With r²SCAN+U, we obtain for KFe5O6 (space group P1) a maximum local moment m$_{max}$ of 3.70 Bohr magnetons, a μ$_{0M}$ of 0.00 T, an absolute spin polarisation at the Fermi level of 0.0 % and an energy change from FM to the most stable non-FM ordering of -42 meV per magnetic atom.
Calculations on CrVO4-type VPO$_{4}$ (space group Cmcm, no. 63) with r2SCAN meta-GGA yield a magnetization M of 0.0 μB per atom.
Calculations on Li2ZnGeSe4 (space group Pc) with r2SCAN meta-GGA yield a density of 4.14 g/cm³, an energy relative to the most stable decomposition products of -19 meV atom⁻¹ and a cohesive energy of 3.24 eV atom⁻¹. Experimentally, it has a density of 4.193 g/cm³ (monoclinic, calculated from X-ray cell).
Calculations on Na5 O8 V3 (space group P1, no. 1) with r2SCAN meta-GGA yield a calculated minimum direct band gap of 0.28 eV.